First-principles data

YInCO in R-3m / DFT-LDA / reciprocal of the direction-averaged inverse hole effective mass: 0.271 m_e
BiMgS2Br in #12 / r2SCAN+D3(BJ)-ATM / reciprocal of the direction-averaged inverse hole effective mass: 1.442 m_e
BiCa2SbO6 in #146 / DFT-LDA (remark: doubtful) / reciprocal of the direction-averaged inverse hole effective mass: 1.951 m_e
Sr2Cu2SSeF2 in P4mm / AM05 / reciprocal of the direction-averaged inverse hole effective mass: 0.740 m_e
B5N4P in #82 / r2SCAN meta-GGA / reciprocal of the direction-averaged inverse hole effective mass: 0.542 m_e / G_H: 302.0 GPa / Young's modulus (Voigt–Reuss–Hill average): 684.5 GPa / elastic constant C11: 679.3 GPa / elastic constant C12: 104.2 GPa
TiAgNaRb2S4 in #21 / r2SCAN meta-GGA / reciprocal of the direction-averaged inverse hole effective mass: 1.166 m_e
Sc3SbSe2Te4 in #160 / N12 (remark: doubtful: the gap is so narrow that the bands may be inverted) / reciprocal of the direction-averaged inverse hole effective mass: 0.501 m_e
GaBiS3 in #11 / DFT (PBEsol) / reciprocal of the direction-averaged inverse hole effective mass: 1.402 m_e / G_H: 8.54 GPa / Young's modulus (Voigt–Reuss–Hill average): 22.73 GPa / Poisson's ratio (Voigt–Reuss–Hill average): 0.332 / v_L (polycrystal): 2.633 km s⁻¹